Compound; Symmetry; Case; Theory; Remark; Defect formation energy [eV]
Ge1 N8 Si3 Sn2; Pm, No. 6; neutral nitrogen vacancy (site 7 of 8), 28-atom simulation cell, with respect to the elemental phases; rSCAN; doubtful: it includes the strain energy of another functional's geometry; 1.82
Ge3 N8 Si3; R3, No. 146; neutral germanium vacancy, 28-atom simulation cell, with respect to the elemental phases; PBE; doubtful: it includes the strain energy of another functional's geometry; 7.63
Al10 Mo1 Nb1; P312, No. 149; neutral aluminum vacancy (site 3 of 5), 36-atom simulation cell, with respect to the elemental phases; r2SCAN; -; 2.04
Ce1 H9 Y2; P-3m1, No. 164; neutral yttrium vacancy, 36-atom simulation cell, with respect to the elemental phases; PET-OMat-S (machine-learned potential); -; 3.36
Ge1 Si5 Sn2; R3m, No. 160; neutral silicon vacancy (next to 4 Sn), 32-atom simulation cell, with respect to the elemental phases; PET-OMAD-S (machine-learned potential); -; 0.92
HfZrTi2O8; Pmm2; neutral Hf-on-Ti antisite (site 2 of 2), 24-atom cell, from the pure elements; r2SCAN; -; -1.25
2H-silicon carbide; P6_3mc, No. 186; neutral carbon vacancy, supercell of 36 atoms, under silicon-rich conditions; PBE+D3(BJ); doubtful: it includes the strain energy of another functional's geometry; 4.53
Ta3Ge5Si; C2; neutral Ge vacancy (next to 5 Ge and 5 Ta), 27-atom cell, from the pure elements; LDA; doubtful: it includes the strain energy of another functional's geometry; 1.83
Pb3HgSeTe3; Amm2; neutral Te vacancy (next to 2 Hg and 4 Pb), 32-atom cell, from the pure elements; r2SCAN; -; 1.68
Co3NiSi8; Pm-3m; neutral Ni-on-Si antisite, 24-atom cell, from the pure elements; WC; doubtful: it includes the strain energy of another functional's geometry; 1.19
Ga1 Te4 V1; P2/m, No. 10; neutral gallium vacancy, 24-atom simulation cell, with respect to the elemental phases; MACE-MPA-0 (machine-learned potential); doubtful: it includes the strain energy of another functional's geometry; 0.48
Nb1 S6 W2; -; neutral sulfur vacancy (next to 1 Nb and 2 W) in a sheet, 27-atom simulation cell, with respect to the elemental phases; MACE-MPA-0 (machine-learned potential); -; 2.81